{"formula": "CNRb", "sg": "Pmmn", "case": "using the KCN cell parameters", "xc": "HSE06 hybrid DFT", "average nearest-neighbor distance [Å]": 1.743, "mean Rb-site bond distance (CN = 8) [Å]": 3.056}
{"formula": "OSnTi2", "sg": "Cmmm", "xc": "MACE-MPA-0 (machine-learned potential)", "formation energy from the elements [eV atom⁻¹]": -1.18}
{"formula": "V6GeSi", "sg": "Pm-3", "xc": "DFT-LDA", "remark": "doubtful: it includes the strain energy of another functional's geometry", "formation energy from the elements [eV atom⁻¹]": -0.44}
{"formula": "Br2CdCl2K2", "sg": "C2/m", "case": "-1.5% (001) biaxial strain", "xc": "r2SCAN meta-GGA", "calculated bandgap [eV]": 3.92}